Compound & Case & Functional & Remark & Result \\
\hline
amorphous InGa3Zn2O8 capped with amorphous HfO2 & O vacancy with added N (charge -1; 1.0 Å into the amorphous HfO2 from the interface; nearest its centre are N at 0.0 Å, Hf at 2.0 Å and Hf at 2.0 Å) in a stack & PBEsol on HSE06 geometries & atoms' shifts narrowly missed their lab check; one small model of the interface & initial-state Hf 4f binding-energy shift caused by the defect (mean over 2 atoms 2.0 Å from the defect's centre) -0.59 eV; initial-state Hf 4f binding-energy shift caused by the defect (one atom 2.1 Å from the defect's centre) -0.60 eV; initial-state O 1s binding-energy shift caused by the defect (one atom 2.6 Å from the defect's centre) -0.26 eV; initial-state O 1s binding-energy shift caused by the defect (mean over 3 atoms 2.9 Å from the defect's centre) -0.29 eV; initial-state O 1s binding-energy shift caused by the defect (one atom 3.1 Å from the defect's centre, the lower in value of 2 sorts there) -0.25 eV; initial-state O 1s binding-energy shift caused by the defect (one atom 3.1 Å from the defect's centre, the higher in value of 2 sorts there) -0.17 eV \\
amorphous InGaZn4O7 capped with amorphous HfO2 & O vacancy with added 2 H (charge +4; 1.8 Å into the amorphous HfO2 from the interface; nearest its centre are H at 1.4 Å, O at 1.8 Å and O at 1.9 Å) in a stack & PBEsol on HSE06 geometries & atoms' shifts narrowly missed their lab check; one small model of the interface; includes a wider rearrangement of the stack; the passivant doesn't stay bonded at the defect & initial-state Hf 4f binding-energy shift caused by the defect (one atom 3.9 Å from the defect's centre) 0.38 eV; initial-state O 1s binding-energy shift caused by the defect (one atom 3.9 Å from the defect's centre) 0.51 eV; initial-state O 1s binding-energy shift caused by the defect (one atom 4.0 Å from the defect's centre) 0.51 eV; initial-state Hf 4f binding-energy shift caused by the defect (one atom 4.5 Å from the defect's centre) 0.59 eV; initial-state O 1s binding-energy shift caused by the defect (one atom 4.6 Å from the defect's centre) 0.65 eV; initial-state O 1s binding-energy shift caused by the defect (one atom 4.7 Å from the defect's centre) 0.51 eV \\
amorphous SiO2 capped with amorphous HfO2 & O vacancy with added H (charge +1; 1.2 Å into the amorphous HfO2 from the interface; nearest its centre are H at 0.0 Å, Hf at 2.0 Å and Hf at 2.2 Å) in a stack & PBEsol on HSE06 geometries & atoms' shifts narrowly missed their lab check; one small model of the interface & initial-state Hf 4f binding-energy shift caused by the defect (one atom 3.5 Å from the defect's centre) 0.12 eV; initial-state O 1s binding-energy shift caused by the defect (one atom 3.6 Å from the defect's centre) 0.29 eV; initial-state Hf 4f binding-energy shift caused by the defect (one atom 3.9 Å from the defect's centre) 0.19 eV; initial-state O 1s binding-energy shift caused by the defect (one atom 3.9 Å from the defect's centre) 0.15 eV \\